First-principles data

r2SCAN meta-GGA predicts that an O vacancy holding one H (charge +1) in a-In–Ga–Zn–O with cation ratio In:Ga:Zn = 1:2:1 (remark: not checked against measurements; a learned potential made the glass; without the cell's charged background, about 0.2 eV higher per unit of positive charge; with the core hole its sign may differ; some sites include a lasting rearrangement of the glass) has an initial-state O 1s binding energy shift (averaged over O atoms within 4 Å of the defect, relative to the same atoms in the defect-free structure, mean of 12 sites) of 0.08 eV, a minimum over 12 defect sites of the mean initial-state O 1s core-level binding-energy shift of O atoms within 4 Å of the defect, relative to the same atoms without the defect of -0.10 eV and an initial-state O 1s BE shift (avg. over O within 4 Å of the defect vs. same atoms without it, max. of 12 sites) of 0.21 eV.
r²SCAN+rVV10 predicts that one H2O molecule in hydrogenated amorphous silicon, with 10% H (modelled as H12Si108) (at one cell's bottleneck, in a ring of 10 Si atoms, centred 1.96 Å from the nearest atom of the undisturbed glass, closest contact O to Si 1.94 Å) (remark: a learned potential made the glass; bonds of the glass change; for the intact gas, which may also react with the glass; the gas is partly an ion, which semilocal DFT favours; a lower path may be missing) has a hopping distance for the barrier crossing of 2.9 Å, a largest net host-atom displacement for the hop across the barrier of 1.6 Å, a hopping barrier for that one jump from its shallower minimum, using coarser settings of 1.06 eV and an activation energy for that single hop out of the deeper well (coarser computational settings) of 1.41 eV.
r2SCAN meta-GGA predicts that Oᵢ in zinc-blende cadmium monosulfide (F4̄3m, #216) has a Bader charge of the O atom in charge state +1 of -1.17 e, a Bader charge of the O atom in charge state 0 of -1.22 e and a Bader charge of the O atom in charge state -2 of -1.24 e.
B2GP-PLYP-D3(BJ)//ωB97X-D3(BJ) predicts that the Ta(OH) + Cl⁻ channel of DEA to gaseous TaCl(OH) (remark: not checked against measurements; a ground state's spin is unsure; spin-contaminated) has a thermochemical onset at 0 K of 1.74 eV.
harmonic transition-state theory on r²SCAN+rVV10//rev-vdW-DF2 gives the cleavage of one H atom from adsorbed CH₃CH₂CH₃ to form CH₃CH₂CH₂* and H* on the Sc/Si termination of ScSi(010) (axes chosen so that c < a < b) (remark: the same calculation in rev-vdW-DF2 missed its lab check on barriers; the program warned about an electronic state) a log10 k_fwd (s⁻¹) at 200 °C of 1.2, a log10 k_fwd (s⁻¹) at 300 °C of 3.2, a log10 k_fwd (s⁻¹) at 400 °C of 4.6, a log10 of the reverse rate constant in s⁻¹ at 300 °C, per site at unit coverages of 2.0 and a common logarithm of the reaction probability per molecule striking the surface from the gas at 300 °C of -8.4.
r²SCAN+rVV10 gives a slab model of the tetragonal Hf₀.₅Zr₀.₅O₂ (100) surface (P42/nmc, free-standing, 16 cation layers) (indices defined for lattice constants 3.6, 3.6, 5.2 Å, hafnium and zirconium occupying alternate planes, nothing adsorbed) (remark: not checked against measurements) an average net cation charge from Bader analysis in cation layer 7 from the surface, mean of both surfaces of 2.68 e and an average net cation charge from Bader analysis in cation layer 8 from the surface, mean of both surfaces of 2.68 e.
B2GP-PLYP-D3(BJ)//ωB97X-D3(BJ) gives the gas-phase dissociative electron attachment e⁻ + Zn(NEt2)2 → Zn(NEt2) + NEt2⁻ (remark: not checked against measurements) a thermochemical onset at 0 K of 2.50 eV.
PW6B95-D3(BJ)//ωB97X-D3(BJ) predicts that the gas-phase reaction Hf(CH3O)3Cp + SiH3NHSiH3 → Hf(N(SiH3)2)(CH3O)3 + CpH (second reactant: a molecular model of an imide bridge; surface modeled: silicon nitride) (remark: not checked against measurements) has a ΔHr(T = 298 K) of 52.1 kJ mol⁻¹.
LAK with a full core hole on r²SCAN geometries gives the O atom (of those within 4 Å) whose 1s level changes most at an O vacancy (charge +2) in non-crystalline InGaZnO₄ formed by cooling at 270 kelvin per picosecond (remark: such values missed their lab check; a learned potential made the glass; some sites aren't minima in HSE06; some sites include a lasting rearrangement of the glass) a site-averaged oxygen K-edge X-ray absorption centroid shift (16 sites, each referenced to the same atom without the defect) of -0.02 eV, a shift of the intensity-weighted mean energy of the oxygen K-edge absorption from the same atom's defect-free value, minimum over 16 sites of -0.49 eV, a shift in the centre of gravity of the O K-edge absorption with respect to the same atom in the absence of the defect, maximum across 16 sites of 0.31 eV, a site-to-site variation in the centroid shift of the oxygen K-edge absorption spectrum (1σ, 16 sites) of 0.22 eV, a 3-site average of the K-edge NEXAFS centroid shift for O bonded to 1 In and 2 Ga, with respect to the same atom in the defect-free cell of -0.15 eV and a shift of the centroid of the O K-edge absorption (relative to the same atom without the defect, mean over the 4 sites where it's bonded to 1 In, 1 Ga and 2 Zn) of -0.07 eV.
transition-state theory on HSE06-D3(BJ)//r²SCAN+rVV10 gives the reaction O-H* + MoCp2H2 → O-MoH2(C5H5)* + CpH (MoCp2H2 = bis(cyclopentadienyl)dihydridomolybdenum) at a full inhibitor layer of (dimethylamino)trimethylsilane (bound by SiMe3(NMe2) + H* → SiC3H9* + C2H7N; 2.7 per nm²) on amorphous Al₂O₃ with 7.2×10¹⁴ OH/cm² (cell footprint 1.11 nm², gas pressure set to 10 Pa) (remark: not checked against measurements; from a constrained structure, not a true saddle; one patch of a glass that a learned potential made; the slab has a lower form; with estimated vibrations) a log10 of the first-order rate constant for reaction of the adsorbed species, in s⁻¹, at 250 °C of -32.9.
r2SCAN meta-GGA gives Au in solid solution in titanium disilicide (TiSi₂) (Fddd, #70) (rich conditions defined by equilibrium with the elemental solids or by vacancy formation energies falling to zero, other intermetallic or compound phases disregarded) (remark: not checked against measurements) an equilibrium interstitial diffusion activation energy Q in the Ti-rich limit, measured from its lowest-energy site of 3.24 eV and an equilibrium interstitial diffusion activation energy Q in the Si-rich limit, measured from its lowest-energy site of 2.56 eV.
DD-RSH-CAM predicts that Moᵢ in zinc-blende aluminum monophosphide (F4̄3m, #216) (remark: a lower state may be missing; less sure for a partly filled d or f shell; this method missed its lab check) has a (+2/+1) charge transition level above the VBM of 0.75 eV, a (+2/+1) charge transition level below the CBM of 1.74 eV, a (+1/0) charge transition level above the VBM of 1.38 eV and a donor ionization energy (+1/0) of 1.11 eV.
HSE06 on r²SCAN+rVV10 geometries predicts that polar o-ZrO₂ with 9.38% of the cations replaced by Ti (all stresses relaxed to zero, one SQS model Zr₂₉Ti₃O₆₄, homogeneous (not domain-wall) switching with polar and spacer layers swapped) (remark: not checked against measurements; the band's highest image may be no saddle; may be too low, as this method's own top may lie elsewhere; another path to the same state is lower) has a switching barrier Eb of 16.0 meV per formula unit.
r²SCAN with half a core hole gives an O atom (neighbours In at 2.10 Å (which has 5 O), In at 2.16 Å (4 O), In at 2.26 Å (6 O), In at 2.45 Å (6 O); 2.27 Å from the defect) at an O vacancy (charge +2; the missing O was bonded to 3 In; nearest metals In at 2.1 Å, In at 2.2 Å, In at 2.3 Å, In at 3.2 Å and In at 3.3 Å) in a-In–Ga–Zn–O with cation ratio In:Ga:Zn = 3:1:1 (remark: such values missed their lab check; a learned potential made the glass) an O K-edge onset energy relative to that of the same atom in the defect-free cell of -0.66 eV and an O K-edge XANES centroid shift (same atom, with defect minus without) of -0.19 eV.
B3LYP-D4/C-PCM predicts that the first intermediate in the aqueous cleavage of the Si-O bond of SiF3-OSi(OH)2F (a cluster model of SiO2) by water (helped by H3PO4) (3 further explicit waters, etchant at 1 mol/L, associative path; at this point: adduct) has a Si–O(leaving group) distance of 1.626 Å.
ωB97M-V//ωB97X-D3(BJ) predicts that the gas-phase dissociative ionization e⁻ + Zr(CH2Ph)Cl3 → ZrCl3⁺ + CH2Ph + 2 e⁻ (remark: not checked against measurements) has a thermochemical onset at 0 K of 10.59 eV.